| crystal | system | theory | remark | ΔH<sub>r</sub> at 298 K [eV] |
|---|---|---|---|---|
| reaction Ru(acac)3(g) + 3/2 Al(CH3)3(g) → Ru(s) + 3/2 Al(acac)(CH3)2(g) + 15/4 C2H4(g) + 3/2 CO2(g) | acac: acetylacetonate | ωB97M(2) with measured sublimation enthalpies | the same calculation in ωB97M-V missed its lab check | -1.68 |